First-principles data

| compound | symmetry | functional | result |
|---|---|---|---|
| HfFeGe | P-62m | DFT (r2SCAN) | 4p orbital population per Ge atom (occupied states) 3.2; normalized first moment of the occupied Ge 4p projected density of states about E_F -3.58 eV |
| BaAuSeF | Cmme | DFT (r2SCAN) | 5p orbital population per Ba atom (occupied states) 6.0; band center ε_5p − E_VBM of occupied Ba states -12.77 eV; 5d orbital population per Au atom (occupied states) 9.6; band center ε_5d − E_VBM of occupied Au states -3.45 eV; 4p orbital population per Se atom (occupied states) 4.9; band center ε_4p − E_VBM of occupied Se states -2.62 eV |
| TaRuRhCu | F-43m | DFT (r2SCAN) | 5d orbital population per Ta atom (occupied states) 3.7; normalized first moment of the occupied Ta 5d projected density of states about E_F -3.04 eV; 4d orbital population per Ru atom (occupied states) 7.4; normalized first moment of the occupied Ru 4d projected density of states about E_F -2.27 eV; 4d orbital population per Rh atom (occupied states) 8.3; normalized first moment of the occupied Rh 4d projected density of states about E_F -2.92 eV |
| Ti₆AuSb | Pm-3 | DFT (r2SCAN) | 5p orbital population per Sb atom (occupied states) 3.8; normalized first moment of the occupied Sb 5p projected density of states about E_F -4.21 eV |
| Y₅TeSe₄ | C2/m | r²SCAN+rVV10 | 4d orbital population per Y atom (occupied states) 2.2; 5s orbital population per Te atom (occupied states) 1.6; normalized first moment of the occupied Te 5s projected density of states about E_F -12.97 eV; 5p orbital population per Te atom (occupied states) 4.5; normalized first moment of the occupied Te 5p projected density of states about E_F -4.53 eV; 4p orbital population per Se atom (occupied states) 4.6 |
| Hf₂Ni₂GaSb | I-42d | DFT (r2SCAN) | 5d orbital population per Hf atom (occupied states) 3.1; band center ε_5d − E_VBM of occupied Hf states -2.23 eV; 3d orbital population per Ni atom (occupied states) 8.8; band center ε_3d − E_VBM of occupied Ni states -2.19 eV; 4s orbital population per Ga atom (occupied states) 1.2; band center ε_4s − E_VBM of occupied Ga states -6.46 eV |
| La₃MgAlS₇ | P6₃ | DFT (r2SCAN) | 5d orbital population per La atom (occupied states) 1.7; 4f orbital population per La atom (occupied states) 0.2; band center ε_4f − E_VBM of occupied La states -1.33 eV; 3p orbital population per Al atom (occupied states) 1.6; 3p orbital population per S atom (occupied states) 4.8; band center ε_3p − E_VBM of occupied S states -1.81 eV |
| C₈H₁₀N₄NiO₆ | P2₁/c | r²SCAN+rVV10 | 2p orbital population per N atom (occupied states) 3.6; band center ε_2p − E_VBM of occupied N states -5.83 eV; 1s orbital population per H atom (occupied states) 0.5; band center ε_1s − E_VBM of occupied H states -7.92 eV |
| FeInTeO₆ | P4₂nm | r²SCAN+U | 5s orbital population per Te atom (occupied states) 0.7; band center ε_5s − E_VBM of occupied Te states -9.80 eV; 5p orbital population per Te atom (occupied states) 1.2; band center ε_5p − E_VBM of occupied Te states -5.59 eV; 2p orbital population per O atom (occupied states) 5.0; band center ε_2p − E_VBM of occupied O states -2.66 eV |
| Ag₃BiF₈ | P2 | DFT (r2SCAN) | 2p orbital population per F atom (occupied states) 5.6; normalized first moment of the occupied F 2p projected density of states about E_F -3.74 eV |
| C₆H₁₀BF₄N₃O₂ | P2₁ | r²SCAN+rVV10 | 2p orbital population per C atom (occupied states) 2.6; band center ε_2p − E_VBM of occupied C states -5.22 eV; 1s orbital population per H atom (occupied states) 0.6; band center ε_1s − E_VBM of occupied H states -6.65 eV; 2p orbital population per B atom (occupied states) 0.8; band center ε_2p − E_VBM of occupied B states -6.48 eV |
| LaMgNiGe₂ | P4/nmm | DFT (r2SCAN) | 5d orbital population per La atom (occupied states) 2.3; normalized first moment of the occupied La 5d projected density of states about E_F -2.69 eV; 4f orbital population per La atom (occupied states) 0.2; normalized first moment of the occupied La 4f projected density of states about E_F -1.68 eV; 3d orbital population per Ni atom (occupied states) 8.9; normalized first moment of the occupied Ni 3d projected density of states about E_F -2.07 eV |
| CrV(P₂O₇)₂ | P1 | r²SCAN+U | 3d orbital population per Cr atom (occupied states) 4.0; band center ε_3d − E_VBM of occupied Cr states -2.28 eV; 3d orbital population per V atom (occupied states) 2.8; band center ε_3d − E_VBM of occupied V states -5.39 eV; 3p orbital population per P atom (occupied states) 1.1; band center ε_3p − E_VBM of occupied P states -6.36 eV |
| Na₂NiH₅ | P4/mmm | DFT (r2SCAN) | 3d orbital population per Ni atom (occupied states) 8.8; normalized first moment of the occupied Ni 3d projected density of states about E_F -3.52 eV; 1s orbital population per H atom (occupied states) 1.4; normalized first moment of the occupied H 1s projected density of states about E_F -5.02 eV |
| C₁₃H₁₆O₃ | P2₁ | r²SCAN+rVV10 | 2p orbital population per C atom (occupied states) 2.8; band center ε_2p − E_VBM of occupied C states -4.25 eV; 1s orbital population per H atom (occupied states) 0.7; band center ε_1s − E_VBM of occupied H states -4.83 eV; 2p orbital population per O atom (occupied states) 4.6; band center ε_2p − E_VBM of occupied O states -3.46 eV |
| Sc₆Ni₂Rh | Immm | DFT (r2SCAN) | 3d orbital population per Sc atom (occupied states) 1.9; normalized first moment of the occupied Sc 3d projected density of states about E_F -1.55 eV; 3d orbital population per Ni atom (occupied states) 8.9; normalized first moment of the occupied Ni 3d projected density of states about E_F -2.32 eV; 4d orbital population per Rh atom (occupied states) 8.4; normalized first moment of the occupied Rh 4d projected density of states about E_F -2.74 eV |